Simulation summary

At the PBE+D3(BJ) level, a Bi_Ta center in S2Se2TaW (P-6m2) (1/4 substitution) shows a substitution energy of 4.40 eV.
At the LDA level, a sheet of MoReS4 (Cm) (1 layer) shows a ΔEf of -0.78 eV per atom.
At the GGA-PBEsol level, a (10-10) film of Mg2PtSi (film thickness ~7 Å, plane indexed on the ordered lattice, Ag replacing the outermost Mg atoms) shows a work function of 4.49 eV.
At the r²SCAN+D3(BJ) level, ordered In0.5Ga0.5Se (Pm) shows an electron effective mass m* of 0.13 m₀.
According to GGA-PBE, Ge2NiPd (Pmn21) has a DOS within ~0.2 eV of EF of 0.282 states/eV per atom, a Hill shear modulus of 48.93 GPa and a Hill Young's modulus EH of 129.5 GPa.
According to HSE, the (001) surface of cubic BH4Rb (F-43m) (13.9 Å thick) has an ionization potential (IP) of 7.50 eV.
At the HSE06@PBE level, a Ge_C center in cubic diamond (C) (1/54 substitution) shows a calculated largest spacing between adjacent energy levels near the Fermi level of 4.785 eV and a calculated E_LUMO − E_HOMO of 4.785 eV. Measurements on undoped C (diamond, Fd-3m) find a band gap of 5.5 eV (bulk).
At the r²SCAN level, a Sn_Ga center (4-fold site) in β-Ga2O3 (25% Sn substitution) shows a lattice parameter a of 12.73 Å, a b-axis length of 3.074 Å, a c lattice constant of 6.204 Å, a doped-site bond distance d_avg, averaged over the 4 nearest neighbours of 2.037 Å and a relative change in volume per atom of 10.14 %.
At the r²SCAN level, NbSe8TaV2 (P-1) shows a net magnetization of 0.33 μ_B/atom.
At the r²SCAN level, a neutral N_i center in ordered PtGe0.375Si0.625 (Pm) (32-atom supercell) shows a DOS within ~0.4 eV of EF of 0.242 states/eV per atom.
According to PBEsol+D3(BJ), CuPt-ordered Ga2PAs (R3m) has a calculated smallest direct gap of 0.985 eV. In experiments on GaP0.5As0.5 (alloy, F-43m), the smallest direct gap is 2.04 eV (polycrystal, 1e+17 carriers per cm³, 300 K, electroreflectance).
At the GGA-PBEsol level, the (010) surface of SnSiO4 (Cmmm) (13.0 Å film) (remark: doubtful: it includes the strain energy of another functional's geometry) shows a surface energy per unit area of 1.25 J m-2.
At the GGA-PBE level, a (100) film of Ag3Sn (around 7 Å in thickness) shows a work function of 4.35 eV.
According to PET-OMat-S (machine-learned potential), CaV2As2 (P-3m1) has an elastic constant C44 of 44.43 GPa.
At the PET-OMat-S (machine-learned potential) level, C3Si (P-4m2) shows an atomic volume of 8.1 Å³ per atom.
According to LDA, ordered AlP0.5As0.5 (Pmn21) has a Debye characteristic temperature from elastic data of 458.2 K.
According to GGA-PBEsol, a neutral V_O center (next to 3 Ga and 1 Mg) in inverse spinel Ga2MgO4 (Imma) (vs. pure elements, 28 atoms/cell) has an energy of formation of 5.02 eV.
At the GGA-PBE level, S substituting for Te in Hg3Te2Br2 (I213) (1 in 8) (remark: doubtful) shows a calculated largest spacing between adjacent energy levels near the Fermi level of 1.927 eV. Measurements on undoped Hg3Te2Br2 (cubic, I213) find a band gap of 2.7 eV.
At the GGA-PBE level, the (100) surface of ordered W0.5Mo0.5Si2 (Cmmm) (6.8 Å thick) shows an average nearest-neighbor distance of 2.557 Å, a film thickness t from the outermost nuclear positions of 4.595 Å and a shortest nearest-neighbor distance of 2.524 Å.
At the HSEsol level, ordered Sc0.6In0.4N (C2/m) shows a calculated bandgap of 2.25 eV.
At the LDA level, the (100) surface of ordered GaP0.4As0.6 (Imm2) (3.9 Å thick) shows an ionization potential (IP) of 5.46 eV.
At the GGA-PBEsol level, F6Pb2Sr (P-3m1) (remark: doubtful) shows a c lattice constant of 10.13 Å.
According to MACE-MPA-0 (machine-learned potential), a neutral O vacancy (site 2 of 4) in HfZrO4 (Pc) (24-atom cell, from the pure elements) has an energy of formation of 6.18 eV.
At the GGA-PBEsol level, the (11-20) surface of CuMgSb2Sr (P3m1) (8.9 Å thick) (remark: doubtful) shows a DOS within ~0.2 eV of EF of 0.225 states/eV per atom.